AgBaF$_{7}$Zr (space group Pnma); r²SCAN shifted to the HSE06 gap; direct absorption onset at α = 1 μm⁻¹ 6.13 eV; calculated absorption onset energy minus bandgap 0.53 eV; direct absorption onset at α = 10 μm⁻¹ 8.04 eV; α$_{dir}$(589 nm) 0.00 per μm; ideal solar cell efficiency for a 0.5 μm thick absorber with direct absorption only 0.0 %
H$_{3}$KO$_{6}$P$_{2}$ (space group P2$_{1}$/c); r²SCAN shifted to the HSE06 gap; direct absorption onset at α = 1 μm⁻¹ 7.43 eV; calculated absorption onset energy minus bandgap 0.08 eV; direct absorption onset at α = 10 μm⁻¹ 7.53 eV; α$_{dir}$(589 nm) 0.00 per μm; ideal solar cell efficiency for a 0.5 μm thick absorber with direct absorption only 0.0 %
Cl$_{9}$CsMn$_{3}$Rb$_{2}$ (space group R$\bar{3}$m); r²SCAN+U+rVV10 shifted to the HSE06 gap; direct absorption onset at α = 1 μm⁻¹ 5.29 eV; calculated absorption onset energy minus bandgap 0.00 eV; direct absorption onset at α = 10 μm⁻¹ 6.03 eV; α$_{dir}$(589 nm) 0.00 per μm; ideal solar cell efficiency for a 0.5 μm thick absorber with direct absorption only 0.0 %
C10H14N8O5 (space group Pmmn); r²SCAN+rVV10 shifted to the HSE06 gap; direct absorption onset at α = 1 μm⁻¹ 6.51 eV; calculated absorption onset energy minus bandgap 0.16 eV; direct absorption onset at α = 10 μm⁻¹ 6.81 eV; α$_{dir}$(589 nm) 0.00 per μm; ideal solar cell efficiency for a 0.5 μm thick absorber with direct absorption only 0.0 %